Simulation summary

tetragonal Cu2 Mn1 Si1 Te4 [I-42m], P = 4 GPa by PBEsol => density of electronic states g(E) within roughly 0.2 eV on either side of the Fermi level 0.193 states/eV per atom, spin polarization ratio near the Fermi energy -0.80 %, largest local spin magnetic moment μ_spin 3.906 Bohr magnetons
Al5Sb3As2 [I-4m2] by LAK => volume per atom 27.7 A^3/atom
SnO2 [P3221] by PBEsol (remark: doubtful: it includes the strain energy of another functional's geometry) => formation energy from the elements -1.36 eV atom⁻¹; vs observed: SnO2 (tetragonal, P42/mnm): formation enthalpy = -580.7 kJ/mol (298 K)
Ga3AlO6 [Cm], +1% uniaxial strain along [001] by PBEsol => longest Ga bond length in the first coordination shell 2.072 Å, mean strain normal to the load axis -0.335 %
trigonal ordered Mg0.25Zn0.75O [P3m1] by SevenNet-l3i5 (machine-learned potential) => formation energy from the elements -1.74 eV atom⁻¹
trigonal Ge2 S5 Sb1 Sc1 [P3m1] by GLLB-SC => calculated band gap 1.23 eV
Pd3Fe [R-3m] by optB86b-vdW => calculated band gap 0.00 eV; vs observed: Pd3Fe (Pm-3m): band gap = 0 eV (a metal, no gap)
tetragonal Ba2 Hf1 O8 Si2 [P4bm] by PBE (remark: doubtful) => directionally averaged hole effective mass (harmonic mean) 4.287 m0
InAl3As4 [P-43m], +2.25% uniaxial strain along [001], other dimensions held by B3LYP => calculated direct gap E_g,dir 2.197 eV
L12 Fe3Ni by r2SCAN => magnetic moment per atom 2.28 Bohr magnetons per atom
MoTe2, sheet, +1.5% uniaxial strain in its plane, at right angles to a shortest lattice vector by PBEsol => VBM depth below vacuum 4.93 eV
hexagonal N8 Pb3 Si3 [P-6] by MACE-MPA-0 (machine-learned potential) (remark: without LO-TO splitting) => maximum zone-center phonon frequency (no LO-TO splitting) 791 cm^-1